Mn-Co-Ga compound MnCo3Ga4 [P4/mmm, tetragonal], nickel atom occupying a cobalt lattice site (Ni_Co) (8-fold site), substitution level 1/12 / r2SCAN meta-GGA (remark: doubtful) / substitution energy E_sub -0.41 eV